DFT results

TiNbZn2 [P4/mmm], neutral H interstitial, 32-atom cell, from the pure elements | r²SCAN | E_f: -0.34 eV
Ga3AlP2As2 [Fmm2, orthorhombic], neutral vacancy on the arsenic sublattice (V_{As}), pure-element reservoirs, 32-atom supercell | PBEsol | E_f: 3.23 eV
Ti-Mo compound Ti5Mo3 [Pmm2, orthorhombic], neutral molybdenum antisite on the titanium site (Mo_{Ti}) (site 4 of 4), supercell size: 32 atoms, chemical potential limit: Mo-rich | PBEsol | E_f: -0.25 eV
Zr3NO [R-3, rhombohedral], neutral vacancy on the zirconium sublattice (V_{Zr}), pure-element reservoirs, 30-atom supercell | HSE06 (remark: doubtful: it includes the strain energy of another functional's geometry) | E_f: 3.39 eV